DFT results

Rb₃LuBrCl₅ [No. 1] by PBEsol => volume per atom 34.3 Å³ per atom
AgInTeSe [No. 1] by BEEF-vdW => volume per atom 26.5 Å³ per atom